Formula, Space group, Theory, Result
sodium orthophosphate, "Pmn2₁, No. 31", r2SCAN, nearest neighbours (P–O) 1.54 Å; nearest neighbours (Na–O) 2.22 Å
Mn₄SnSe₈, "R3̄m, No. 166", r2SCAN, nearest neighbours (Mn–Se) 2.52 Å; nearest neighbours (Sn–Se) 2.85 Å
La6Ni2Ir, P21/c, r2SCAN, nearest neighbours (La–Ir) 2.78 Å; nearest neighbours (La–Ni) 2.78 Å
ScCr3O9, Cc, r2SCAN+U, nearest neighbours (Cr–O) 1.63 Å; nearest neighbours (Sc–O) 2.07 Å